DFT results

As3Cd2NSi2 (#5); GGA-PBEsol; density: 5.391 g/cm3; avg. NN distance rNN: 2.129 Å; cell length a: 11.23 Å; unit-cell edge length b: 5.737 Å; lattice constant c: 5.556 Å; conventional unit cell angle β: 116.6 deg
Ir3Si (#140); LDA (remark: doubtful: it includes the strain energy of another functional's geometry); ΔEf: -0.40 eV per atom; vs experiment: formation enthalpy = -36.7 kcal/mol, or -0.398 eV/atom (298 K)
hexagonal boron nitride, +1.5% uniaxial strain along [1-100], other dimensions held; GFN1-xTB (tight binding); lowest ω_opt(Γ) (< 0 if imaginary): 11.33 cm-1
Hf2Se6Ti (#164); rVV10; lowest ω_opt(Γ) (< 0 if imaginary): 18.69 cm-1
BaCu2Mg2 (#139), +1.5% uniaxial strain along [001], other dimensions held; r2SCAN+SOC; theoretical electronic band gap: 0.00 eV
KMg4P3 (#123); AM05 (remark: without LO-TO splitting); highest-frequency Γ mode without LO–TO splitting: 361 cm-1
Nb2ReS2Se4 (#156); GGA-PBEsol; DOS within ~0.2 eV of EF: 0.737 states/eV per atom; spin polarisation in the vicinity of the Fermi level: 24.53 %; maximum local spin moment: 0.636 Bohr magnetons
ordered MgSe0.5Te0.5 (#156), +4.5% shear strain between [0001] and [1-100]; GGA-PBEsol; lowest ω_opt(Γ) (< 0 if imaginary): 44.86 cm-1; Tr(κL)/3 at 300 K: 7.722 W m⁻¹ K⁻¹; κ_lat ⊥ c at 300 K: 8.274 W m⁻¹ K⁻¹; c-axis lattice thermal conductivity at 300 K: 6.618 W m⁻¹ K⁻¹; average κL at 300 K (isotopically pure): 8.036 W m⁻¹ K⁻¹